Task: estimate the r2SCAN result for Mn2FeAg2 (space group P4/nmm, No. 129).
Answer: density 8.38 g/cm³, energy above competing phases 90 meV/atom, cohesive energy 3.30 eV/atom and states at Fermi level 0.47 per eV per atom